[DD-PBE0 on HSE06 geometries] polar orthorhombic HfO₂ in Pca2₁, La_Hf–Y_Hf center, charge -1, spin 1/2, about C1 symmetry, nucleus: Hf with 7 O at 2.04 to 2.25 Å, 4.07 Å from the atom with the most spin (remark: this charge is never the stable one; the electron may be partly the host's own): ∫(ρ↑ − ρ↓) dV over the atom's Voronoi cell = 0.008 electrons